Simulation summary

[r2SCAN] Hf4InC2 in Cmcm: shear modulus = 104 GPa, Young's modulus = 259 GPa
[r2SCAN, from the elastic constants] orthorhombic NiPdTe in Pnma, orthorhombic: longitudinal sound speed of a polycrystal = 4.34 km/s, shear sound speed of a polycrystal = 2.05 km/s, Debye temperature from the elastic constants = 267 K